Simulation summary

Formula, Symmetry, Case, Method, Remark, Result, lab value
Hf2SSe3, Pm, "two-dimensional crystal, 1 layer", DFT-LDA, -, mean electron effective mass 0.32 electron masses, -
orthorhombic CrVO4, Cmcm, "(110) surface, 4.6 Å film", DFT (PBE), doubtful: it includes the strain energy of another functional's geometry, surface energy 0.5 J/m², -
Ga2In2P3As(11-20) surface, R3m, 6.1 Å film, PBE+D3, doubtful: it includes the strain energy of another functional's geometry, surface energy 0.7 J/m², -
half-Heusler ScAuSn, F-43m, "(110) surface, 20.7 Å film", r2SCAN meta-GGA, -, mean distance to the nearest neighbour 2.773 Å; distance between the film's outermost nuclei 18.78 Å; shortest distance between two atoms 2.658 Å, -
Fe2Pt3Ni3, Pmm2, "Pd substituting for Pt (site 2 of 2), 16.7% Pd", DFT (PBEsol), -, density of states within about 0.4 eV of the Fermi level 0.907 states/eV per atom; spin polarisation near the Fermi level -50.02 %; net spin moment of the cell 18.72 μB; largest spin moment on one atom 3.038 μB, -
BiAl2ScO6, R3, -, DFT (PBEsol), -, mean electron effective mass 0.59 electron masses, -
ZnCd3SeTe3, R3m, "Cd-site Cu (CuCd) (site 3 of 3), 1 in 12", DFT (PBEsol), doubtful: it includes the strain energy of another functional's geometry, substitution energy 1.2 eV, -
HgCdSTe, R3m, -, r2SCAN meta-GGA, -, lattice constant a 4.416 Å; lattice constant c 21.63 Å; density 6.444 g/cm³; mean distance to the nearest neighbour 2.623 Å; mean distance from Cd to its 4 nearest neighbours 2.720 Å, -
NiMnF4, Cmmm, "neutral F vacancy (VF) (next to 1 Mn and 2 Ni), 24-atom cell", DFT-LDA, not the ground state, net spin moment of the cell 26.99 μB; largest spin moment on one atom 4.863 μB, -
FeB4, Pnnm, "(010) surface, 7.9 Å film", DFT-LDA, doubtful: it includes the strain energy of another functional's geometry, surface energy 4.4 J/m², -
Ge4Si, C2/m, "(100) surface, 11.6 Å film, hydrogen-capped", HSE06@PBE, -, electron affinity 3.5 eV, -
Hg2ZnTe3, Imm2, "(010) surface, 13.8 Å film", DFT (PBEsol), -, ionization potential 5.0 eV, -
galena (PbS), Fm-3m, "(001)-oriented surface, 8.8 Å film", DFT (PBE), -, ionization potential 4.5 eV, PbS (Fm-3m): ionisation energy = 5 eV (photoemission threshold)
In4GaSb5, R3m, -, PET-OMAD-S (machine-learned potential), -, shear modulus (Hill average) 21.17 GPa; Young's modulus (Hill average) 54.36 GPa; elastic constant C11 73.53 GPa; elastic constant C12 26.04 GPa; elastic constant C13 24.68 GPa; elastic constant C33 80.28 GPa, -
InAlSb2, P-4m2, -, PET-OMAD-S+D3(BJ) (machine-learned potential), -, energy of mixing from AlSb and InSb in the F-43m structure 6.562 meV/atom, -
Al4AsP3O16, I-4, -, DFT (PBE), -, mean electron effective mass 0.85 electron masses, -
alpha-WO3(100) surface, P4/ncc, 13.2 Å film, DFT (PBEsol), -, surface energy 1.0 J/m², -
Cu2SnS3, Cc, "(010) surface, 5.7 Å film", DFT-LDA, doubtful, work function 5.1 eV, -
chalcopyrite GaCuS2(110) surface, I-42d, 7.5 Å film, r2SCAN meta-GGA, -, ionization potential 5.5 eV, -
Al2O3, R-3, "neutral Al vacancy (VAl) (site 3 of 3), 40-atom cell", DFT (PBE), -, net spin moment of the cell 2.999 μB; largest spin moment on one atom 0.429 μB, -
Al2CuNi(110) surface, P4/mmm, 4.1 Å film, DFT (PBEsol), -, mean distance to the nearest neighbour 2.464 Å; distance between the film's outermost nuclei 2.148 Å; shortest distance between two atoms 2.435 Å, -
Co3RuSi4, R3, -, DFT (PBEsol), -, largest spin moment on one atom 0.249 μB, -
In2Ba3O6, I4/mmm, "O-site F (FO) (next to 1 In), 8.33% F", DFT (PBEsol), doubtful, net spin moment of the cell 0.109 μB; largest spin moment on one atom 0.014 μB, -
bulk Janus 3R-MoSSe, -, "two-dimensional crystal, 1 layer", r2SCAN+rVV10, doubtful: it includes the strain energy of another functional's geometry, formation energy -0.8 eV per atom, -
InAlO3, R32, -, DFT (PBEsol), -, volume 11 Å³ per atom, -
Zn4Hg4S4TeSe3, P3m1, -, r2SCAN meta-GGA, -, calculated band gap 0.4 eV, -
C40 NbSi2, P6422, "(0001) surface, 8.8 Å film", r2SCAN meta-GGA, -, work function 4.0 eV, NbSi2 (P6222): work function = 4.19 eV (298 K)
2H-TaS2, -, "two-dimensional crystal, 1 layer", optB88-vdW, -, density of states within about 0.2 eV of the Fermi level 0.770 states/eV per atom, -
AgLi, I41/amd, -, SCAN, doubtful: it includes the strain energy of another functional's geometry, formation energy -0.2 eV per atom, -
TiGeSi(110) surface, Fdd2, 10.6 Å film, optB86b-vdW, -, calculated band gap 0.0 eV, -
WZrSi, Ima2, -, DFT (PBEsol), -, lowest optical phonon at the zone centre (negative if imaginary) 105.1 cm⁻¹, -
Pb5Se4Te, R-3m, -, PET-OMat-S (machine-learned potential), -, shear modulus (Hill average) 21.76 GPa; Young's modulus (Hill average) 55.92 GPa; elastic constant C11 71.36 GPa; elastic constant C12 24.70 GPa; elastic constant C13 34.69 GPa; elastic constant C33 59.19 GPa, -